First-principles data

Within hybrid DFT (HSE06), polar Pca2₁ ZrO2 containing Cr on 12.5% of cation sites together with compensating O-site vacancies on 3.12% of O sites (zero stress, one Zr28Cr4O62 special quasirandom structure (SQS)) is found to have a tr(ε^S)/3 (static, relative) of 24.4, an ε_11^S (static, a = long axis) of 21.5, a κ along b (static, fixed strain) of 24.7 and a static dielectric tensor component ε_33 at fixed strain, with 3 along the polar axis c of 27.0. Within r²SCAN+rVV10, ZrO2 with the monoclinic P21/c structure, Sb acceptors on 6.25% of the cation sublattice, O-site vacancies (1.56%) providing charge compensation (zero stress, one Zr30Sb2O63 special quasirandom structure (SQS)) is found to have a tr(ε^S)/3 (static, relative) of 20.9, a smallest principal value of ε_r^S (static) of 17.7, an ε_2^S (static, ε_1^S ≤ ε_2^S ≤ ε_3^S, principal values) of 22.0 and a largest principal low-frequency dielectric constant, clamped (fixed strain) of 23.1. Within DFT (LDA), P42/nmc-phase Hf0.5Zr0.5O2 whose cation sites are 12.5% Sm and whose O sites are 3.12% vacant, the vacancies compensating the dopant (zero stress, one Hf14Zr14Sm4O62 special quasirandom structure (SQS)) (remark: the same calculation in r2SCAN+rVV10 missed its lab check; the tetragonal cell is distorted, and is tetragonal only on average; nearer to cubic than to tetragonal) is found to have a tr(ε^S)/3 (static, relative) of 28.7, a smallest principal value of ε_r^S (static) of 25.5, an ε_2^S (static, ε_1^S ≤ ε_2^S ≤ ε_3^S, principal values) of 29.4 and a largest principal low-frequency dielectric constant, clamped (fixed strain) of 31.4. tetragonal (P42/nmc) ZrO2 with Si on 12.5% of the cation sites (stress-free, one quasi-random Zr28Si4O64 cell) was studied in DFT-PBEsol (remark: the same calculation in r2SCAN+rVV10 missed its lab check; the tetragonal cell is distorted, and is tetragonal only on average), where its tr(ε^S)/3 (static, relative) equals 30.0, its smallest principal value of ε_r^S (static) equals 19.7, its ε_2^S (static, ε_1^S ≤ ε_2^S ≤ ε_3^S, principal values) equals 33.3 and its largest principal low-frequency dielectric constant, clamped (fixed strain) equals 37.0. anatase TiO2:Ga,Cl (2 Ga replacing Ti, 2 Cl replacing O, 8-formula-unit cell) (energetically most favorable arrangement found, stress-free cell (P21), referred to ideal anatase axes with a ≤ b, mechanically clamped single-domain response at 0 K) was studied in DFT (LDA) (remark: the same calculation in r2SCAN+rVV10 missed its lab check; the anatase cell is probably only metastable), where its directionally averaged static relative permittivity ε_r equals 23.9, its static dielectric constant ε_0 in the a direction equals 29.0, its static dielectric constant along b equals 29.0 and its ε_c(0) equals 13.7. monoclinic P21/c ZrO2 co-doped with Si (6.25%) and Ti (6.25%) on the cation sublattice (zero stress, one Zr28Si2Ti2O64 special quasirandom structure (SQS)) was studied in DFT (LDA) (remark: the monoclinic phase is strongly distorted), where its tr(ε^S)/3 (static, relative) equals 20.3, its smallest principal value of ε_r^S (static) equals 17.3, its ε_2^S (static, ε_1^S ≤ ε_2^S ≤ ε_3^S, principal values) equals 20.8 and its largest principal low-frequency dielectric constant, clamped (fixed strain) equals 22.9. Within DFT-PBEsol, tetragonal (P42/nmc) HfO2:Nb,N with Nb at a cation-site fraction of 12.5% and N at an anion-site fraction of 6.25% (zero stress, one Hf28Nb4O60N4 special quasirandom structure (SQS)) (remark: the same calculation in r2SCAN+rVV10 missed its lab check; the tetragonal cell is distorted, and is tetragonal only on average) is found to have a tr(ε^S)/3 (static, relative) of 45.3, a smallest principal value of ε_r^S (static) of 19.9, an ε_2^S (static, ε_1^S ≤ ε_2^S ≤ ε_3^S, principal values) of 56.1 and a largest principal low-frequency dielectric constant, clamped (fixed strain) of 60.1. Hf0.5Zr0.5O2 with tungsten on 6.25% of its cation sites and charge-compensating vacancies on 3.12% of its cation sites, in the polar orthorhombic Pca2_1 phase (zero stress, one Zr15Hf14W2O64 special quasirandom structure (SQS)) was studied in r²SCAN+rVV10, where its tr(ε^S)/3 (static, relative) equals 24.1, its ε_11^S (static, a = long axis) equals 21.6, its κ along b (static, fixed strain) equals 24.8 and its static dielectric tensor component ε_33 at fixed strain, with 3 along the polar axis c equals 26.0. Within DFT (LDA), P42/nmc-phase Hf0.5Zr0.5O2 whose cation sites are 12.5% Fe and whose O sites are 3.12% vacant, the vacancies compensating the dopant (zero stress, one Hf14Zr14Fe4O62 special quasirandom structure (SQS)) (remark: the same calculation in r2SCAN+rVV10 missed its lab check; the tetragonal cell is distorted, and is tetragonal only on average; the gap is narrow, which makes responses unsure) is found to have a tr(ε^S)/3 (static, relative) of 26.9, a smallest principal value of ε_r^S (static) of 23.2, an ε_2^S (static, ε_1^S ≤ ε_2^S ≤ ε_3^S, principal values) of 28.0 and a largest principal low-frequency dielectric constant, clamped (fixed strain) of 29.4. Within DFT (r2SCAN), silicon-doped Pca2_1 ZrO2 (6.25% of cation sites) with the dopants filling neighbouring cation planes perpendicular to the polar c axis successively (Zr30Si2O64 supercell, cell shape and volume relaxed to zero stress) is found to have a tr(ε^S)/3 (static, relative) of 27.5, an ε_11^S (static, a = long axis) of 20.9, a κ along b (static, fixed strain) of 29.5 and a static dielectric tensor component ε_33 at fixed strain, with 3 along the polar axis c of 32.0. tetragonal (P42/nmc) Hf0.5Zr0.5O2 with Ga on 12.5% of the cation sites and compensating vacancies on 3.12% of the O sites (clamped to the polar phase's (111) plane at +2% biaxial strain, in its own lowest orientation, one quasi-random Hf14Zr14Ga4O62 cell) was studied in DFT (LDA) (remark: the same calculation in r2SCAN+rVV10 missed its lab check; the tetragonal cell is distorted, and is tetragonal only on average), where its tr(ε^S)/3 (static, relative) equals 30.7, its clamped static out-of-plane κ for a fourfold axis about 55° to the film normal equals 28.7, its smallest principal value of ε_r^S (static) equals 20.8, its ε_2^S (static, ε_1^S ≤ ε_2^S ≤ ε_3^S, principal values) equals 31.2 and its largest principal low-frequency dielectric constant, clamped (fixed strain) equals 39.9. polar Pca2₁ ZrO2 containing Ca on 3.12% of cation sites together with compensating O-site vacancies on 1.56% of O sites (zero stress, one Zr31CaO63 special quasirandom structure (SQS)) was studied in DFT-PBEsol, where its tr(ε^S)/3 (static, relative) equals 26.4, its ε_11^S (static, a = long axis) equals 22.5, its κ along b (static, fixed strain) equals 28.2 and its static dielectric tensor component ε_33 at fixed strain, with 3 along the polar axis c equals 28.4. an anatase-type TiO2–GeO2 superlattice with (001) stacking (3 and 1 cation planes in turn, stress-free, space group P-4m2, the ideal anatase cell's axes a ≤ b, single domain at 0 K and fixed strain) was studied in DFT (LDA) (remark: the same calculation in r2SCAN+rVV10 missed its lab check), where its directionally averaged static relative permittivity ε_r equals 26.5, its out-of-plane static dielectric constant equals 17.4, its static dielectric constant ε_0 in the a direction equals 31.0, its static dielectric constant along b equals 31.0 and its ε_c(0) equals 17.4. m-Hf0.5Zr0.5O2 (P21/c) (lattice-matched to the polar phase's (101) plane under -1% biaxial strain, own minimum-energy orientation, cation disorder from a single Hf16Zr16O64 SQS) was studied in DFT (LDA) (remark: not checked against measurements; the monoclinic phase is strongly distorted), where its tr(ε^S)/3 (static, relative) equals 30.2, its static permittivity normal to the film (at fixed strain, with its long axis at about 45° to the film's normal, its twofold axis in the film's plane and the normal within its acute angle) equals 25.8, its ε_∞ (mean) equals 5.13, its smallest principal value of ε_r^S (static) equals 16.7, its ε_2^S (static, ε_1^S ≤ ε_2^S ≤ ε_3^S, principal values) equals 25.0 and its largest principal low-frequency dielectric constant, clamped (fixed strain) equals 48.9. Within DFT (r2SCAN), P42/nmc-phase HfO2 whose cation sites are 6.25% Al and whose O sites are 1.56% vacant, the vacancies compensating the dopant (lattice-matched to the polar phase's (001) plane under 0% biaxial strain, own minimum-energy orientation, cation disorder from a single Hf30Al2O63 SQS) (remark: the same calculation in r2SCAN+rVV10 missed its lab check; the tetragonal cell is distorted, and is tetragonal only on average) is found to have a tr(ε^S)/3 (static, relative) of 28.7, a zero-frequency out-of-plane permittivity, strain-clamped, with in-plane fourfold axis of 34.1, a smallest principal value of ε_r^S (static) of 20.2, an ε_2^S (static, ε_1^S ≤ ε_2^S ≤ ε_3^S, principal values) of 31.3 and a largest principal low-frequency dielectric constant, clamped (fixed strain) of 34.5. Within DFT (LDA), HfO2 in the tetragonal P42/nmc phase with 12.5% indium and 12.5% tantalum substitution on the cation sublattice (zero stress, one Hf24In4Ta4O64 special quasirandom structure (SQS)) (remark: the same calculation in r2SCAN+rVV10 missed its lab check; the tetragonal cell is distorted, and is tetragonal only on average) is found to have a tr(ε^S)/3 (static, relative) of 39.5, a smallest principal value of ε_r^S (static) of 18.2, an ε_2^S (static, ε_1^S ≤ ε_2^S ≤ ε_3^S, principal values) of 44.2 and a largest principal low-frequency dielectric constant, clamped (fixed strain) of 56.1. Ge-doped monoclinic Hf0.5Zr0.5O2 (P21/c) with 6.25% of cation sites substituted (lattice-matched to the polar phase's (001) plane under +1% biaxial strain, own minimum-energy orientation, cation disorder from a single Hf15Zr15Ge2O64 SQS) was studied in DFT (LDA) (remark: not checked against measurements), where its tr(ε^S)/3 (static, relative) equals 18.2, its ε_zz(0) at fixed strain, z along the film normal, long and twofold axes perpendicular to z equals 21.1, its ε_∞ (mean) equals 5.10, its smallest principal value of ε_r^S (static) equals 15.3, its ε_2^S (static, ε_1^S ≤ ε_2^S ≤ ε_3^S, principal values) equals 18.1 and its largest principal low-frequency dielectric constant, clamped (fixed strain) equals 21.1. monoclinic (P21/c) ZrO2 with Ba on 3.12% of the cation sites and compensating vacancies on 1.56% of the O sites (clamped to the polar phase's (001) plane at -1% biaxial strain, in its own lowest orientation, one quasi-random Zr31BaO63 cell) was studied in DFT (LDA) (remark: not checked against measurements), where its tr(ε^S)/3 (static, relative) equals 19.2, its static ε^S_33 in the film frame, long axis along the normal and twofold axis in the plane equals 16.3, its ε_∞ (mean) equals 5.31, its smallest principal value of ε_r^S (static) equals 16.1, its ε_2^S (static, ε_1^S ≤ ε_2^S ≤ ε_3^S, principal values) equals 20.4 and its largest principal low-frequency dielectric constant, clamped (fixed strain) equals 21.2. Hf0.5Zr0.5O2 with the monoclinic P21/c structure, Y acceptors on 6.25% of the cation sublattice, O-site vacancies (1.56%) providing charge compensation (lattice-matched to the polar phase's (001) plane under +1% biaxial strain, own minimum-energy orientation, cation disorder from a single Hf15Zr15Y2O63 SQS) was studied in DFT (LDA) (remark: not checked against measurements), where its tr(ε^S)/3 (static, relative) equals 18.5, its static ε^S_33 in the film frame, long axis along the normal and twofold axis in the plane equals 15.6, its ε_∞ (mean) equals 5.06, its smallest principal value of ε_r^S (static) equals 15.4, its ε_2^S (static, ε_1^S ≤ ε_2^S ≤ ε_3^S, principal values) equals 19.7 and its largest principal low-frequency dielectric constant, clamped (fixed strain) equals 20.5. perovskite-structured SrTiO3 ((111) film clamped to the lattice of SrVO3, space group P-1, pseudocubic axes a ≤ b ≤ c, single domain at 0 K and fixed strain) was studied in r²SCAN+rVV10 with PBEsol's Born charges and ε∞ (remark: this method missed its lab check; functionals disagree over twofold along one direction; omits the quantum motion that keeps real SrTiO3 non-polar), where its directionally averaged static relative permittivity ε_r equals 291, its static ε_r perpendicular to the film surface equals 455, its static dielectric constant ε_0 in the a direction equals 301, its static dielectric constant along b equals 300 and its ε_c(0) equals 273. Within DFT (LDA), Ti-doped tetragonal Hf0.5Zr0.5O2 (P42/nmc) with 6.25% of the cation sites substituted (lattice-matched to the polar phase's (001) plane under +1% biaxial strain, own minimum-energy orientation, cation disorder from a single Hf15Zr15Ti2O64 SQS) (remark: the same calculation in r2SCAN+rVV10 missed its lab check; the tetragonal cell is distorted, and is tetragonal only on average) is found to have a tr(ε^S)/3 (static, relative) of 33.4, a zero-frequency out-of-plane permittivity, strain-clamped, with in-plane fourfold axis of 42.2, a smallest principal value of ε_r^S (static) of 19.2, an ε_2^S (static, ε_1^S ≤ ε_2^S ≤ ε_3^S, principal values) of 37.1 and a largest principal low-frequency dielectric constant, clamped (fixed strain) of 43.7. ZrO2 with the monoclinic P21/c structure, Sr acceptors on 3.12% of the cation sublattice, O-site vacancies (1.56%) providing charge compensation (zero stress, one Zr31SrO63 special quasirandom structure (SQS)) was studied in DFT (LDA), where its tr(ε^S)/3 (static, relative) equals 19.5, its smallest principal value of ε_r^S (static) equals 16.1, its ε_2^S (static, ε_1^S ≤ ε_2^S ≤ ε_3^S, principal values) equals 20.4 and its largest principal low-frequency dielectric constant, clamped (fixed strain) equals 21.9. Within r²SCAN+rVV10, HfO2 with the monoclinic P21/c structure, La acceptors on 6.25% of the cation sublattice, O-site vacancies (1.56%) providing charge compensation (lattice-matched to the polar phase's (001) plane under -3% biaxial strain, own minimum-energy orientation, cation disorder from a single Hf30La2O63 SQS) (remark: not checked against measurements) is found to have a tr(ε^S)/3 (static, relative) of 17.2, a static ε^S_33 in the film frame, long axis along the normal and twofold axis in the plane of 15.6, an ε_∞ (mean) of 4.64, a smallest principal value of ε_r^S (static) of 15.1, an ε_2^S (static, ε_1^S ≤ ε_2^S ≤ ε_3^S, principal values) of 17.8 and a largest principal low-frequency dielectric constant, clamped (fixed strain) of 18.6. P42/nmc-phase Hf0.5Zr0.5O2 whose cation sites are 6.25% Mn and whose O sites are 3.12% vacant, the vacancies compensating the dopant (zero stress, one Hf15Zr15Mn2O62 special quasirandom structure (SQS)) was studied in hybrid DFT (HSE06) (remark: the same calculation in r2SCAN+rVV10 missed its lab check), where its tr(ε^S)/3 (static, relative) equals 44.0, its smallest principal value of ε_r^S (static) equals 20.3, its ε_2^S (static, ε_1^S ≤ ε_2^S ≤ ε_3^S, principal values) equals 41.0 and its largest principal low-frequency dielectric constant, clamped (fixed strain) equals 70.9. tetragonal (P42/nmc) Hf0.5Zr0.5O2:Ga,F with Ga at a cation-site fraction of 6.25% and F at an anion-site fraction of 3.12% (zero stress, one Hf15Zr15Ga2O62F2 special quasirandom structure (SQS)) was studied in DFT (LDA) (remark: the same calculation in r2SCAN+rVV10 missed its lab check; the cell is held, and may deform if free), where its tr(ε^S)/3 (static, relative) equals 50.3, its smallest principal value of ε_r^S (static) equals 19.6, its ε_2^S (static, ε_1^S ≤ ε_2^S ≤ ε_3^S, principal values) equals 53.0 and its largest principal low-frequency dielectric constant, clamped (fixed strain) equals 78.4. Within DFT (r2SCAN), polar Pca2₁ Hf0.5Zr0.5O2 containing Mg on 6.25% of cation sites together with compensating O-site vacancies on 3.12% of O sites ((001) epitaxial film, +2% biaxial strain, alloy modeled by one Hf15Zr15Mg2O62 SQS) (remark: not checked against measurements) is found to have a tr(ε^S)/3 (static, relative) of 26.0, an out-of-plane static dielectric constant at fixed strain of 28.1, an ε_∞ (mean) of 4.71, an ε_11^S (static, a = long axis) of 21.3, a κ along b (static, fixed strain) of 28.7 and a static dielectric tensor component ε_33 at fixed strain, with 3 along the polar axis c of 28.1. Within DFT-PBEsol, the rutile modification of TiO2 ((111) film strained 50% of the way to the lattice of RhO2, space group Imma, the ideal rutile cell's axes a ≤ b, single domain at 0 K and fixed strain) (remark: the same calculation in r2SCAN+rVV10 missed its lab check; undoped rutile TiO2 comes out much too soft) is found to have a directionally averaged static relative permittivity ε_r of 298, a static ε_r perpendicular to the film surface of 388, a static dielectric constant ε_0 in the a direction of 176, a static dielectric constant along b of 176 and an ε_c(0) of 540. Within hybrid DFT (HSE06), monoclinic (P21/c) ZrO2 with C on 3.12% of the cation sites (stress-free, one quasi-random Zr31CO64 cell) is found to have a tr(ε^S)/3 (static, relative) of 18.6, a smallest principal value of ε_r^S (static) of 16.2, an ε_2^S (static, ε_1^S ≤ ε_2^S ≤ ε_3^S, principal values) of 19.3 and a largest principal low-frequency dielectric constant, clamped (fixed strain) of 20.3. polar orthorhombic (space group No. 29) Hf0.5Zr0.5O2 co-substituted with Y (6.25% of cation sites) and Ce (3.12% of cation sites) plus compensating O-site vacancies (1.56% of O sites) (zero stress, one Zr15Hf14Y2CeO63 special quasirandom structure (SQS)) was studied in DFT-PBEsol, where its tr(ε^S)/3 (static, relative) equals 25.1, its ε_11^S (static, a = long axis) equals 21.9, its κ along b (static, fixed strain) equals 26.6 and its static dielectric tensor component ε_33 at fixed strain, with 3 along the polar axis c equals 26.7. Within hybrid DFT (HSE06), t-Hf0.5Zr0.5O2 (space group P42/nmc) co-doped with 3.12% Al and 3.12% Sc on cation sites plus 1.56% compensating V_O per O site (zero stress, one Hf15Zr15AlScO63 special quasirandom structure (SQS)) (remark: the same calculation in r2SCAN+rVV10 missed its lab check; the tetragonal cell is distorted, and is tetragonal only on average) is found to have a tr(ε^S)/3 (static, relative) of 31.6, a smallest principal value of ε_r^S (static) of 19.8, an ε_2^S (static, ε_1^S ≤ ε_2^S ≤ ε_3^S, principal values) of 35.2 and a largest principal low-frequency dielectric constant, clamped (fixed strain) of 39.8. Within DFT (r2SCAN), monoclinic (P21/c) ZrO2 with Gd on 12.5% of the cation sites and Ta on 12.5% of the cation sites (stress-free, one quasi-random Zr24Gd4Ta4O64 cell) is found to have a tr(ε^S)/3 (static, relative) of 21.2, a smallest principal value of ε_r^S (static) of 16.9, an ε_2^S (static, ε_1^S ≤ ε_2^S ≤ ε_3^S, principal values) of 22.3 and a largest principal low-frequency dielectric constant, clamped (fixed strain) of 24.4. t-Hf0.5Zr0.5O2 (space group P42/nmc) co-doped with 12.5% Gd and 6.25% Ti on cation sites plus 3.12% compensating V_O per O site (zero stress, one Hf13Zr13Gd4Ti2O62 special quasirandom structure (SQS)) was studied in r²SCAN+rVV10 (remark: this method missed its lab check; the tetragonal cell is distorted, and is tetragonal only on average), where its tr(ε^S)/3 (static, relative) equals 33.2, its smallest principal value of ε_r^S (static) equals 21.7, its ε_2^S (static, ε_1^S ≤ ε_2^S ≤ ε_3^S, principal values) equals 38.1 and its largest principal low-frequency dielectric constant, clamped (fixed strain) equals 39.8.